reaction Ru(chd)(CO)3* + O* → Ru(cyclo[CH2CHCHCHCHCH])(CO)3* + OH* on Ru(0001) precovered with 5.0 O per nm², 1.59 nm² cell, chd: 1,3-cyclohexadiene by optB88-vdW//rev-vdW-DF2 (remark: the same calculation in rev-vdW-DF2 missed its lab check on clean surfaces' barriers) => activation barrier from the separately adsorbed reactants 1.29 eV